First-principles data

DFT (PBEsol) gives a thin (110)-oriented layer of elemental iron (≈14 Å thick, Fe → Cu substitution at the outermost Fe sites) an E<sub>vac</sub> − E<sub>F</sub> of 4.83 eV. PBE+D3(BJ) gives the (110) facet of cubic ZnLi<sub>2</sub>Ge [F-43m, #216] (10.8 Å thick) an E<sub>vac</sub> − E<sub>F</sub> of 3.30 eV. DFT (PBEsol) gives the (100) surface of W2CoB2 [Immm] (7.9 Å film) an E<sub>vac</sub> − E<sub>F</sub> of 4.78 eV. DFT (PBE) predicts that the Vac<sub>S</sub><sup>×</sup> defect (site 1 of 3) in a sheet of ZrHf<sub>2</sub>SeS<sub>5</sub> (36-atom simulation cell) (remark: doubtful) has an E<sub>vac</sub> − E<sub>F</sub> of 5.10 eV. DFT (PBEsol) gives the (11-20) facet of trigonal NbTaC [P3m1, #156] (4.7 Å thick) an E<sub>vac</sub> − E<sub>F</sub> of 3.58 eV. optB88-vdW gives the (10-10) facet of trigonal TaZrN<sub>2</sub> [P-3m1, #164] (10.4 Å thick) an E<sub>vac</sub> − E<sub>F</sub> of 4.30 eV. DFT (PBEsol) predicts that the (010) surface of PdNiSi2 [P21/m] (5.1 Å film) has an E<sub>vac</sub> − E<sub>F</sub> of 4.61 eV. DFT-LDA predicts that the (101) facet of tetragonal ditantalum silicide [I4/mcm, #140] (9.7 Å thick) has an E<sub>vac</sub> − E<sub>F</sub> of 4.28 eV.